Calculated properties

Formula; Space group; System; Method; Remark; Work function Φ [eV]
LaBi3; -; (100) film, about 9 Å thick ({110} on the underlying tetragonal axes), with Sb for the outermost Bi; HSE06; -; 3.64
Cu2SbTe3; Cc; (010) surface plane, 14.7 Å film; HSE06; -; 5.27
Ca2RuRhO6; C2/m; (110) surface, 8.9 Å film; r2SCAN; doubtful; 4.89
Ba2YS3; P-3m1; (11-20) surface plane, 12.5 Å film; HSE06; -; 1.75
RhAsP; P21/c; (001) surface plane, 11.0 Å film; PBEsol; -; 4.90
Sc2NiIn2Sn4; Cmmm; (100) surface, 6.3 Å film; LDA; -; 4.11
V4MoMn5; P4/mmm; (110) surface plane, 8.1 Å film; HISS; -; 4.89
TcP3; Pnma; (010) surface, 4.6 Å film; vdW-DF3-opt1; -; 4.54
CoTeI; Pmmn; 2D sheet, 3 layers; HSE06; -; 5.08
NbIrIn; P-62m; (10-10) surface plane, 13.3 Å film; HSE06; -; 4.43
Mg3Au2Ag2; R-3m; (0001) surface plane, 13.4 Å film; PBEsol; doubtful; 3.90
Au3In3Sn2; -; slab cut parallel to the (110) plane, about 10 Å thick ({110} on the underlying tetragonal axes); HSE06; -; 4.34
Sc2SbS; R-3m; (10-10) surface, 9.9 Å film; r²SCAN+rVV10+SOC; -; 3.96
MoIrAl; -; slab cut parallel to the (001) plane, about 11 Å thick ({10-10} on the underlying hexagonal axes); HSE06; -; 5.04
BaMo3Te3; -; (0001) film, about 11 Å thick; HISS; doubtful: this k-mesh is coarse for a metal; 3.23
Sc6RuCo; I4/mmm; (100) surface plane, 11.1 Å film; r2SCAN; doubtful; 3.47
In8Sn; I4/mmm; (001) surface plane, 5.0 Å film; r2SCAN; doubtful; 4.26
TiAl3; -; slab cut parallel to the (111) plane, about 9 Å thick; r2SCAN; -; 4.42
Pt3In2Sb; Cmcm; (010) surface plane, 3.5 Å film; r2SCAN; -; 4.28
Ni5Ge; Cmmm; (100) surface plane, 7.1 Å film; PBEsol; -; 4.98
Sc2Fe3Cu; P63/mmc; (10-10) surface, 8.3 Å film; r2SCAN; -; 3.36
Y3PdZn2; P4/mmm; (110) surface plane, 7.5 Å film; HSE06; -; 3.37
TaWGe2Si2; P4/mmm; (110) surface, 11.6 Å film; optPBE-vdW; -; 4.51
SrAl2As2; P63/mmc; (11-20) surface plane, 6.0 Å film; PBEsol+D3(BJ); -; 3.73